Calculated properties

Cr5B2P in Fmmm, no. 69, Sb atom occupying a Cr lattice site (9-fold site), 1/20 substitution | LDA | density of states within about 0.4 eV of the Fermi level 1.004 states/eV per atom
Cs3Al2GaBi3H3 in R3, no. 146 | HISS+SOC | hole mass (harmonic mean over directions) 0.072 m_e
hafnium titanium nitride (HfTi3N4) in C2/m, no. 12 | r2SCAN | density of states within about 0.4 eV of the Fermi level 0.406 states/eV per atom
Ce3AlN in Pm-3m, Pb substituting for Al, 1 in 7 | PET-OMat-S (machine-learned potential) | substitution energy -0.62 eV
ZrRuFeSn in F-43m, (110) surface, 4.4 Å film | BEEF-vdW | density of states within about 0.2 eV of the Fermi level 1.048 states/eV per atom | spin polarisation near the Fermi level -67.02 % | largest spin moment on one atom 1.908 μB
scandium tin telluride (ScSnTe) in P4/nmm, no. 129, (001) face, 8.8 Å thin film | LDA | density of states within about 0.2 eV of the Fermi level 0.966 states/eV per atom
calcium scandium hafnium arsenide (Ca3Sc2HfAs6) in C2/m, no. 12, neutral Hf on the As site (site 2 of 2), 36-atom host supercell | r2SCAN+rVV10 | density of states within about 0.4 eV of the Fermi level 0.220 states/eV per atom
barium vanadium cobalt oxide (BaV2CoO8) in P-3, no. 147, (10-10) face, 13.4 Å thin film | r2SCAN | ionization potential 7.28 eV
W-Ni compound WNi4 in I4/m, no. 87 | HSE06 | density of states within about 0.4 eV of the Fermi level 0.533 states/eV per atom
magnesium zinc oxide (MgZnO2) in Pna2_1, no. 33, (100) face, 11.3 Å thin film | rigid-ion Morse (force field) | surface energy 1.22 J/m2
potassium sodium phosphide (K5NaP2) in P3m1, no. 156 | PBEsol | density 1.777 g/cm³ | mean distance to the nearest neighbour 3.144 Å | lattice constant a 5.594 Å | lattice constant c 9.670 Å | mean distance from Na to its 9 nearest neighbours 3.480 Å | mean distance from K to its 9 nearest neighbours 3.522 Å
Mg8Pt2Bi3 in Cmmm, neutral Bi vacancy (11-fold site), 26-atom cell | revTPSS | density of states within about 0.4 eV of the Fermi level 0.340 states/eV per atom
copper tantalum niobium antimonide (CuTaNbSb3) in I2_12_12_1, no. 24 | r2SCAN | volume 19.8 Å³/atom
niobium sulfide (Nb7S12) in C2/m, no. 12, two-dimensional (2D) nanosheet, N = 2 layers | rev-vdW-DF2 | density of states within about 0.2 eV of the Fermi level 0.561 states/eV per atom
TiSiC2 in P-4m2, no. 115 | r2SCAN | formation energy -0.27 eV/atom
zirconium sulfide (Zr3S) in P1, no. 1 | r2SCAN+D3(BJ)-ATM | density of states within about 0.4 eV of the Fermi level 0.730 states/eV per atom
lanthanum iridium tin antimonide (La2Ir4Sn3Sb) in P-4m2, no. 115, neutral Sn-site vacancy (4-fold site), 30-atom host supercell | r2SCAN | density of states within about 0.4 eV of the Fermi level 0.515 states/eV per atom
hafnium cobalt silicide (HfCoSi) in Pnma, no. 62 | r2SCAN+rVV10 | density of states within about 0.4 eV of the Fermi level 0.638 states/eV per atom
Mg-Ag compound Mg4Ag3 in R-3, no. 148, neutral Ag-site vacancy, 28-atom host supercell | r2SCAN (remark: doubtful) | density of states within about 0.4 eV of the Fermi level 0.316 states/eV per atom
Sc4Cu4Al4InSn3 in Immm, no. 71 | r2SCAN | density 5.915 g/cm³ | mean distance to the nearest neighbour 2.897 Å | lattice constant a 8.220 Å | lattice constant b 8.298 Å | lattice constant c 8.339 Å | mean distance from Sn to its 12 nearest neighbours 2.933 Å
Pd-Ag-Ga compound Pd8AgGa2 in C2/m, no. 12 | HSE06 | calculated band gap 0.00 eV
LiBa5Nb4O15 in R-3m, neutral O vacancy (site 3 of 3), 25-atom cell | HISS | density of states within about 0.4 eV of the Fermi level 0.128 states/eV per atom
La-Zn-Al compound La4ZnAl2 in R-3m, no. 166 | PET-OMAD-S (machine-learned potential) | lowest optical phonon at the zone centre (negative if imaginary) 31.78 cm⁻¹
Cu3Au-type PtNi3, Au atom occupying a Ni lattice site, 1/24 substitution | SevenNet-0 (machine-learned potential) | substitution energy 0.56 eV